Computed values

Crystal	Case	Method	Remark	Result
gaseous BeCl2	name: beryllium dichloride	PBE0-D3(BJ)//ωB97X-D3(BJ)	not checked against measurements	first vertical ionization energy 11.84 eV; IP_ad 11.85 eV; EA_adiab 0.39 eV; first VDE of the corresponding monoanion 1.42 eV
gaseous Pd(allyl)H	name: (allyl)hydridopalladium	PBE0-D3(BJ)//ωB97X-D3(BJ)	not checked against measurements	first vertical ionization energy 8.28 eV; AIE (cation rearranges) 6.72 eV; vertical electron affinity 0.54 eV; EA_adiab 0.89 eV; first VDE of the corresponding monoanion 1.27 eV
gaseous NEt3	name: triethylamine	r2SCAN-D4//ωB97X-D3(BJ)	this method's mean absolute error is over its lab check's limit	first vertical ionization energy 7.70 eV
gaseous InH2Cl	name: chlorodihydridoindium	PBE0-D3(BJ)//ωB97X-D3(BJ)	not checked against measurements	first vertical ionization energy 10.45 eV; IP_ad 10.02 eV; vertical electron affinity 0.49 eV; EA_adiab 1.08 eV; first VDE of the corresponding monoanion 1.95 eV